orthorhombic Al<sub>8</sub>CuPtRh<sub>2</sub> [C222, no. 21], Co<sub>Cu</sub>, 1 in every 4 substituted by DFT-PBEsol → electronic density of states near the Fermi level (within about 0.4 eV) 0.420 states/eV per atom
rhombohedral NiO<sub>6</sub>PtSr<sub>2</sub> [R-3, no. 148], Ba<sub>Sr</sub>, 1 in every 6 substituted by DFT-HSE06 → electronic density of states near the Fermi level (within about 0.4 eV) 0.181 states/eV per atom, degree of spin polarisation around E<sub>F</sub> 33.91 %, total magnetic moment per cell 4 μB, largest on-site spin moment 1.665 μB